* α-cristobalite SiO2(101) with 4.9 single silanols per nm², band of the antisymmetric deformation of CH3 bonded to O (2 modes per cell) at the reacting site after the step O-HfCl3* + MeOH → O-HfCl2(OMe)* + HCl (earlier: HfCl4 binds at O-H and loses Cl as HCl), 1.6 nm² cell: PBEsol (remark: such values missed their lab check in r2SCAN+rVV10; the product may have lower forms) intensity-weighted centroid of the harmonic frequencies 1423 cm⁻¹